Relaxed structures from a DFT study of Ga on Si's site at the Si core of the Lomer edge dislocation in SiC (F-43m)

They can include metastable forms and reference structures, such as a clean host or a free molecule. Learned potentials proposed many of the starting structures, and made any amorphous part.

The defect in the dipole's cell (C280GaSi279, charge -1), relaxed in r2SCAN:
560
Lattice="15.3561 -15.482 -1.5404 15.3562 15.482 1.5401 0 0 12.3218" pbc="T T T"
Si 15.321 -13.819 0
C 13.919 -12.654 0
C 16.974 -12.726 0
Si 15.747 -9.398 0.001
Si 18.827 -9.441 0.002
Si 12.738 -9.321 0
Si 9.729 -9.209 0
C 14.275 -8.265 0
C 17.31 -8.303 0
C 20.42 -8.336 -0.008
C 8.187 -8.197 0
C 11.27 -8.209 0
Si 6.649 -5.163 0
Si 9.726 -5.163 0
Si 12.734 -5.072 0
Si 15.729 -4.988 0
Si 18.817 -4.946 0
Si 21.965 -4.881 0
Si 25.123 -4.881 0
C 8.188 -4.182 0
C 5.178 -4.061 0
C 11.197 -4.061 0
C 14.162 -3.906 0
C 17.211 -3.857 0
C 20.337 -3.789 0
C 26.751 -3.789 0
C 23.544 -3.691 0
Si 7.037 -1.041 -0.003
Si 9.338 -1.042 -0.003
Si 4.183 -0.676 -0.002
Si 12.192 -0.676 -0.002
Si 1.132 -0.58 0.001
Si 15.243 -0.58 0
Si 18.351 -0.515 0
Si 28.737 -0.515 0
Si 21.548 -0.365 0
Si 25.539 -0.365 0
C 15.072 -14.905 1.54
Si 14.074 -11.565 1.54
Si 17.123 -11.63 1.54
C 18.742 -10.562 1.54
C 15.659 -10.491 1.54
C 12.676 -10.376 1.54
Si 8.188 -7.184 1.54
Si 11.272 -7.188 1.54
Si 14.286 -7.196 1.54
Si 17.323 -7.192 1.54
Si 20.43 -7.201 1.54
Si 23.544 -7.213 1.54
C 6.641 -6.179 1.541
C 9.734 -6.179 1.541
C 12.777 -6.119 1.54
C 15.785 -6.081 1.54
C 18.862 -6.069 1.54
C 21.987 -6.033 1.54
Si 8.188 -3.177 1.539
Si 5.252 -3.016 1.54
Si 11.123 -3.016 1.54
Si 14.035 -2.819 1.541
Si 17.091 -2.756 1.54
Si 20.253 -2.666 1.54
Si 26.835 -2.666 1.54
Si 23.544 -2.539 1.54
C 6.773 -2.053 1.539
C 9.602 -2.053 1.538
C 3.933 -1.758 1.541
C 12.442 -1.758 1.541
C 15.46 -1.668 1.541
C 18.555 -1.61 1.54
C 28.532 -1.61 1.54
C 21.769 -1.48 1.54
C 25.318 -1.48 1.54
Si 6.28 1.431 1.528
Si 10.095 1.43 1.528
Si 3.066 1.602 1.542
Si 13.309 1.602 1.541
Si 16.41 1.663 1.54
Si 19.435 1.757 1.54
Si 27.652 1.758 1.54
Si 22.254 2.084 1.54
Si 24.833 2.084 1.54
C 8.187 2.294 1.453
C 4.798 2.652 1.542
C 11.576 2.652 1.542
C 14.757 2.756 1.541
C 17.813 2.828 1.54
C 20.7 3.046 1.54
C 26.387 3.046 1.54
C 23.544 3.321 1.54
Si 12.904 6.04 1.542
Si 15.984 6.084 1.541
Si 18.993 6.161 1.541
Si 22.002 6.273 1.54
C 8.188 7.111 1.542
C 11.311 7.146 1.532
C 14.421 7.179 1.54
C 17.456 7.216 1.54
C 20.461 7.273 1.541
Si 18.997 10.41 1.54
Si 12.915 10.536 1.54
Si 16.002 10.494 1.54
C 14.52 11.625 1.54
C 17.569 11.576 1.541
Si 6.606 5.948 1.551
Si 9.769 5.948 1.551
Si 15.321 -13.819 3.081
C 13.919 -12.654 3.081
C 16.974 -12.726 3.08
Si 15.747 -9.398 3.08
Si 18.827 -9.441 3.079
Si 12.738 -9.321 3.08
Si 9.729 -9.209 3.081
C 14.275 -8.265 3.081
C 17.31 -8.303 3.081
C 20.42 -8.336 3.089
C 8.187 -8.197 3.081
C 11.27 -8.209 3.081
Si 6.649 -5.162 3.081
Si 9.726 -5.162 3.081
Si 12.734 -5.072 3.081
Si 15.729 -4.987 3.081
Si 18.816 -4.946 3.081
Si 21.965 -4.881 3.08
Si 25.123 -4.881 3.08
C 8.187 -4.18 3.081
C 5.179 -4.06 3.081
C 11.196 -4.06 3.081
C 14.162 -3.905 3.081
C 17.211 -3.857 3.081
C 20.337 -3.789 3.081
C 26.751 -3.789 3.081
C 23.544 -3.691 3.081
Si 7.041 -1.042 3.08
Si 9.335 -1.043 3.081
Si 4.192 -0.669 3.081
Si 12.182 -0.669 3.08
Si 1.135 -0.579 3.081
Si 15.24 -0.579 3.081
Si 18.349 -0.514 3.081
Si 28.738 -0.514 3.08
Si 21.548 -0.365 3.081
Si 25.54 -0.365 3.08
C 5.911 0.378 3.081
C 10.463 0.378 3.081
C 2.807 0.516 3.081
C 13.568 0.516 3.081
C 16.659 0.577 3.081
C 19.758 0.673 3.081
C 27.329 0.673 3.08
C 22.724 1.067 3.08
C 24.363 1.067 3.08
Ga 8.187 3.568 3.081
Si 4.913 3.778 3.081
Si 11.462 3.778 3.081
Si 14.608 3.852 3.081
Si 17.657 3.917 3.081
Si 20.609 4.098 3.081
Si 26.479 4.098 3.08
Si 23.544 4.286 3.08
C 6.503 4.853 3.081
C 9.872 4.852 3.081
C 12.989 4.919 3.081
C 16.072 4.991 3.081
C 19.055 5.106 3.081
C 22.014 5.267 3.081
C 25.074 5.267 3.08
Si 11.301 8.28 3.081
Si 14.408 8.29 3.081
Si 17.445 8.286 3.081
Si 20.459 8.294 3.081
C 9.745 9.449 3.081
C 12.87 9.412 3.081
C 15.946 9.401 3.081
C 18.954 9.363 3.081
Si 14.641 12.726 3.081
Si 17.696 12.663 3.081
C 16.271 13.814 3.081
C 15.07 -14.906 4.621
Si 14.077 -11.565 4.62
Si 17.128 -11.632 4.619
C 18.762 -10.562 4.62
C 15.666 -10.491 4.62
C 12.678 -10.376 4.621
Si 8.188 -7.184 4.621
Si 11.273 -7.188 4.621
Si 14.287 -7.196 4.621
Si 17.324 -7.192 4.621
Si 20.429 -7.2 4.622
Si 23.544 -7.213 4.616
C 6.64 -6.179 4.621
C 9.734 -6.179 4.621
C 12.777 -6.12 4.621
C 15.786 -6.081 4.621
C 18.862 -6.068 4.624
C 21.987 -6.033 4.621
Si 8.188 -3.177 4.622
Si 5.252 -3.016 4.621
Si 11.123 -3.016 4.621
Si 14.035 -2.819 4.62
Si 17.091 -2.756 4.621
Si 20.253 -2.666 4.621
Si 26.834 -2.666 4.621
Si 23.544 -2.538 4.621
C 6.773 -2.053 4.623
C 9.602 -2.053 4.623
C 3.933 -1.758 4.621
C 12.442 -1.758 4.621
C 15.46 -1.668 4.621
C 18.556 -1.61 4.621
C 28.532 -1.61 4.621
C 21.769 -1.48 4.621
C 25.318 -1.48 4.621
Si 6.28 1.431 4.633
Si 10.095 1.431 4.633
Si 3.066 1.602 4.62
Si 13.309 1.602 4.62
Si 16.41 1.663 4.621
Si 19.435 1.758 4.621
Si 27.652 1.758 4.621
Si 22.254 2.084 4.621
Si 24.833 2.084 4.621
C 4.798 2.652 4.619
C 11.577 2.652 4.619
C 14.757 2.756 4.62
C 17.813 2.828 4.621
C 20.7 3.046 4.621
C 26.387 3.046 4.621
C 23.544 3.321 4.621
Si 6.606 5.948 4.61
Si 9.769 5.948 4.61
Si 12.904 6.04 4.619
Si 15.984 6.084 4.62
Si 18.993 6.161 4.621
Si 22.002 6.273 4.621
C 8.188 7.111 4.619
C 11.311 7.146 4.63
C 14.421 7.179 4.621
C 17.456 7.217 4.621
C 20.461 7.273 4.621
Si 18.998 10.41 4.621
Si 12.915 10.536 4.621
Si 16.003 10.495 4.621
C 14.52 11.625 4.621
C 17.569 11.576 4.621
C 8.187 2.294 4.708
Si 15.318 -13.82 6.161
C 13.918 -12.653 6.161
C 16.971 -12.725 6.161
Si 15.75 -9.398 6.16
Si 18.831 -9.444 6.159
Si 12.739 -9.321 6.161
Si 9.73 -9.209 6.161
C 20.432 -8.353 6.16
C 14.277 -8.266 6.161
C 17.314 -8.305 6.161
C 8.187 -8.197 6.161
C 11.271 -8.21 6.161
Si 6.649 -5.163 6.161
Si 9.726 -5.163 6.161
Si 12.734 -5.072 6.161
Si 15.73 -4.988 6.161
Si 18.817 -4.946 6.162
Si 21.965 -4.881 6.161
Si 25.122 -4.881 6.161
C 8.187 -4.182 6.162
C 5.178 -4.061 6.161
C 11.197 -4.062 6.161
C 14.163 -3.906 6.161
C 17.212 -3.857 6.162
C 20.337 -3.789 6.161
C 26.75 -3.789 6.161
C 23.544 -3.691 6.161
Si 7.037 -1.041 6.164
Si 9.338 -1.042 6.164
Si 4.183 -0.676 6.163
Si 12.192 -0.676 6.163
Si 1.132 -0.58 6.161
Si 15.243 -0.58 6.161
Si 18.351 -0.514 6.161
Si 28.737 -0.514 6.161
Si 21.548 -0.365 6.161
Si 25.539 -0.365 6.161
C 5.888 0.365 6.167
C 10.486 0.365 6.167
C 2.801 0.515 6.161
C 13.573 0.515 6.16
C 16.661 0.576 6.161
C 19.759 0.673 6.161
C 27.328 0.673 6.161
C 22.725 1.067 6.161
C 24.363 1.067 6.161
Si 8.187 3.542 6.156
Si 4.916 3.758 6.156
Si 11.459 3.758 6.156
Si 14.603 3.85 6.16
Si 17.655 3.917 6.161
Si 20.608 4.098 6.161
Si 26.48 4.099 6.161
Si 23.544 4.286 6.161
C 6.598 4.777 6.156
C 9.777 4.777 6.156
C 12.969 4.92 6.16
C 16.065 4.991 6.161
C 19.053 5.106 6.161
C 22.013 5.267 6.161
C 25.074 5.267 6.161
Si 11.302 8.282 6.162
Si 14.407 8.29 6.161
Si 17.444 8.286 6.161
Si 20.458 8.294 6.161
C 9.744 9.449 6.162
C 12.869 9.413 6.164
C 15.946 9.401 6.161
C 18.954 9.362 6.161
Si 14.64 12.726 6.161
Si 17.696 12.663 6.161
C 16.271 13.814 6.161
C 15.069 -14.906 7.701
Si 14.076 -11.565 7.701
Si 17.127 -11.633 7.701
C 18.761 -10.561 7.701
C 15.666 -10.49 7.701
C 12.678 -10.376 7.701
Si 8.188 -7.185 7.701
Si 11.273 -7.188 7.701
Si 14.288 -7.197 7.701
Si 17.326 -7.193 7.701
Si 20.436 -7.207 7.701
Si 23.544 -7.213 7.701
C 6.64 -6.18 7.701
C 9.735 -6.18 7.701
C 12.778 -6.12 7.701
C 15.788 -6.082 7.701
C 18.866 -6.074 7.701
C 21.988 -6.035 7.701
Si 8.188 -3.179 7.702
Si 5.25 -3.018 7.702
Si 11.125 -3.018 7.702
Si 14.038 -2.821 7.702
Si 17.092 -2.756 7.701
Si 20.254 -2.666 7.701
Si 26.834 -2.666 7.701
Si 23.544 -2.538 7.701
C 6.772 -2.055 7.703
C 9.603 -2.055 7.703
C 3.929 -1.762 7.702
C 12.446 -1.762 7.702
C 15.462 -1.669 7.701
C 18.556 -1.61 7.701
C 28.531 -1.61 7.701
C 21.77 -1.479 7.701
C 25.318 -1.479 7.701
Si 6.236 1.43 7.702
Si 10.138 1.43 7.702
Si 3.053 1.598 7.7
Si 13.322 1.598 7.7
Si 16.413 1.662 7.701
Si 19.436 1.758 7.701
Si 27.651 1.758 7.701
Si 22.254 2.084 7.701
Si 24.833 2.084 7.701
C 8.188 2.407 7.718
C 4.781 2.653 7.701
C 11.594 2.653 7.701
C 14.76 2.756 7.701
C 17.814 2.829 7.701
C 20.7 3.047 7.701
C 26.387 3.047 7.701
C 23.544 3.321 7.701
Si 6.624 5.938 7.695
Si 9.751 5.938 7.695
Si 12.9 6.037 7.7
Si 15.981 6.084 7.701
Si 18.992 6.161 7.701
Si 22.002 6.273 7.701
C 8.188 7.109 7.7
C 11.299 7.129 7.701
C 14.417 7.177 7.701
C 17.454 7.216 7.701
C 20.46 7.272 7.701
Si 18.997 10.41 7.701
Si 12.914 10.536 7.702
Si 16.001 10.494 7.701
C 14.52 11.625 7.702
C 17.568 11.576 7.701
Si 15.318 -13.82 9.242
C 13.917 -12.653 9.241
C 16.971 -12.725 9.241
Si 15.75 -9.398 9.242
Si 18.831 -9.444 9.243
Si 12.739 -9.321 9.242
Si 9.73 -9.209 9.242
C 20.432 -8.353 9.242
C 14.277 -8.266 9.242
C 17.314 -8.305 9.242
C 8.187 -8.198 9.242
C 11.271 -8.21 9.241
Si 6.648 -5.164 9.241
Si 9.726 -5.164 9.241
Si 12.735 -5.073 9.241
Si 15.73 -4.989 9.241
Si 18.818 -4.946 9.24
Si 21.966 -4.881 9.242
Si 25.122 -4.881 9.242
C 8.187 -4.184 9.241
C 5.178 -4.063 9.241
C 11.197 -4.063 9.241
C 14.164 -3.908 9.241
C 17.212 -3.858 9.24
C 20.338 -3.789 9.241
C 26.75 -3.789 9.241
C 23.544 -3.691 9.241
Si 7.037 -1.042 9.241
Si 9.338 -1.043 9.241
Si 4.179 -0.679 9.242
Si 12.196 -0.679 9.241
Si 1.13 -0.581 9.242
Si 15.245 -0.581 9.241
Si 18.351 -0.515 9.241
Si 28.736 -0.515 9.241
Si 21.549 -0.365 9.241
Si 25.539 -0.365 9.241
C 5.894 0.37 9.242
C 10.481 0.37 9.242
C 2.8 0.514 9.242
C 13.575 0.514 9.242
C 16.662 0.576 9.241
C 19.759 0.673 9.241
C 27.328 0.673 9.241
C 22.725 1.068 9.241
C 24.363 1.068 9.241
Si 8.188 3.572 9.242
Si 4.911 3.759 9.242
Si 11.464 3.759 9.242
Si 14.604 3.849 9.242
Si 17.655 3.917 9.242
Si 20.608 4.099 9.241
Si 26.48 4.099 9.241
Si 23.544 4.286 9.241
C 6.596 4.783 9.242
C 9.779 4.783 9.242
C 12.97 4.921 9.241
C 16.065 4.991 9.242
C 19.053 5.106 9.241
C 22.013 5.268 9.241
C 25.074 5.268 9.241
Si 11.295 8.275 9.242
Si 14.405 8.288 9.241
Si 17.443 8.285 9.241
Si 20.458 8.294 9.241
C 9.743 9.446 9.241
C 12.865 9.408 9.242
C 15.943 9.399 9.241
C 18.953 9.362 9.241
Si 14.639 12.726 9.241
Si 17.693 12.661 9.242
C 16.27 13.813 9.241
C 15.07 -14.906 10.782
Si 14.077 -11.565 10.782
Si 17.128 -11.632 10.783
C 18.761 -10.562 10.783
C 15.666 -10.491 10.782
C 12.678 -10.376 10.782
Si 8.188 -7.185 10.782
Si 11.273 -7.188 10.782
Si 14.287 -7.197 10.782
Si 17.324 -7.192 10.782
Si 20.43 -7.2 10.781
Si 23.544 -7.213 10.786
C 6.64 -6.18 10.782
C 9.735 -6.18 10.782
C 12.778 -6.12 10.782
C 15.786 -6.081 10.781
C 18.862 -6.069 10.779
C 21.987 -6.033 10.781
Si 8.188 -3.179 10.781
Si 5.25 -3.018 10.781
Si 11.125 -3.018 10.781
Si 14.038 -2.821 10.781
Si 17.092 -2.757 10.781
Si 20.254 -2.666 10.781
Si 26.834 -2.666 10.781
Si 23.544 -2.538 10.782
C 6.772 -2.055 10.78
C 9.603 -2.055 10.78
C 3.929 -1.762 10.781
C 12.446 -1.762 10.781
C 15.462 -1.669 10.782
C 18.556 -1.61 10.781
C 28.531 -1.611 10.781
C 21.77 -1.48 10.781
C 25.318 -1.48 10.781
Si 6.236 1.43 10.781
Si 10.139 1.43 10.781
Si 3.053 1.598 10.783
Si 13.322 1.598 10.783
Si 16.413 1.662 10.782
Si 19.436 1.758 10.782
Si 27.651 1.758 10.782
Si 22.254 2.084 10.782
Si 24.833 2.084 10.782
C 8.187 2.407 10.765
C 4.781 2.653 10.782
C 11.594 2.653 10.782
C 14.761 2.756 10.782
C 17.814 2.829 10.782
C 20.7 3.047 10.782
C 26.387 3.047 10.782
C 23.544 3.321 10.782
Si 6.624 5.938 10.788
Si 9.75 5.938 10.788
Si 12.9 6.037 10.783
Si 15.981 6.084 10.782
Si 18.992 6.161 10.782
Si 22.002 6.273 10.782
C 8.188 7.109 10.783
C 11.299 7.129 10.783
C 14.417 7.177 10.782
C 17.454 7.216 10.782
C 20.46 7.272 10.782
Si 18.996 10.409 10.782
Si 12.914 10.536 10.781
Si 16.001 10.493 10.781
C 14.519 11.624 10.781
C 17.567 11.574 10.781
C 5.888 0.365 12.316
C 10.486 0.365 12.316
C 2.801 0.515 12.323
C 13.573 0.515 12.322
C 16.661 0.576 12.322
C 19.759 0.672 12.322
C 27.328 0.673 12.322
C 22.724 1.068 12.322
C 24.363 1.067 12.322
Si 8.187 3.542 12.327
Si 4.915 3.758 12.327
Si 11.459 3.758 12.327
Si 14.603 3.85 12.323
Si 17.655 3.917 12.322
Si 20.608 4.098 12.322
Si 26.48 4.099 12.322
Si 23.544 4.286 12.322
C 6.598 4.777 12.327
C 9.777 4.777 12.327
C 12.969 4.92 12.323
C 16.065 4.991 12.322
C 19.053 5.106 12.322
C 22.013 5.267 12.322
C 25.074 5.267 12.322
Si 11.302 8.282 12.321
Si 14.407 8.29 12.322
Si 17.444 8.285 12.322
Si 20.458 8.294 12.322
C 9.744 9.449 12.321
C 12.869 9.413 12.319
C 15.945 9.4 12.322
C 18.953 9.362 12.322
Si 14.639 12.725 12.322
Si 17.693 12.661 12.321
C 16.269 13.813 12.322
